compound; functional; remark; ΔE_sub of Mo relative to the most stable Mo state there [eV]; energy of the Mo_Rh–V_Rh pair relative to the most stable Mo state there [eV]; excess energy of interstitial or interstitialcy Mo over the most favorable Mo state there [eV]
Mo grain boundary diffusion along the Σ9 (221)[1-10] symmetric tilt boundary in fcc Rh; RPBE; the same calculation in r2SCAN missed its lab check; 0.00; 1.33; 1.90